Computed values

formula, space group, system, method, remark, result
NaHf₂N₃, "P3̄m1, no. 164", "+1% equibiaxial strain in (0001), other strain components zero", r2SCAN, -, ΔE vs. the undeformed cell 3.928 meV per atom; direction-averaged in-plane stress σip (positive for tension) 4.898 GPa
Ga₃AlAs₃Sb, "R3m, no. 160", [0001]–[11̄00] shear strain: +1.2%, r2SCAN, -, ΔE vs. the undeformed cell 0.413 meV per atom; shear stress σs 0.456 GPa
Ba₂CdTeO₆, "R3̄, no. 148", "+3.6% equibiaxial strain in (0001), other strain components zero", r2SCAN+D3(BJ)-ATM, -, ΔE vs. the undeformed cell 31.02 meV per atom; direction-averaged in-plane stress σip (positive for tension) 8.664 GPa
YAl₂ (yttrium dialuminide), "P6/mmm, no. 191", -1% isotropic strain within the (0001) plane, PBEsol, doubtful, ΔE vs. the undeformed cell 2.251 meV per atom
NbP₂ (niobium diphosphide), "C2/m, no. 12", -1% isotropic strain within the (001) plane, HSE06, -, ΔE vs. the undeformed cell 3.473 meV per atom; direction-averaged in-plane stress σip (positive for tension) -3.462 GPa
Mg2Cd2SSe3, P3m1, "+2% biaxial strain in the (11-20) plane, other dimensions held", r2SCAN, -, ΔE vs. the undeformed cell 7.540 meV per atom; direction-averaged in-plane stress σip (positive for tension) 2.176 GPa
MnGaGe, P4/nmm, -2.4% uniaxial strain along [100], PBEsol, doubtful, ΔE vs. the undeformed cell 1.821 meV per atom
YBiO₂I₂, "P4mm, no. 99", +1% isotropic strain within the (001) plane, r2SCAN+D3(BJ), -, ΔE vs. the undeformed cell 2.066 meV per atom; direction-averaged in-plane stress σip (positive for tension) 1.366 GPa